A neutral Ag-on-Sc antisite (14-fold site) in Sc4Ag2ZnAl (space group R-3m) (32-atom simulation cell, with respect to the elemental phases) was studied in optPBE-vdW (remark: doubtful: it includes the strain energy of another functional's geometry), where its defect formation energy equals 0.60 eV.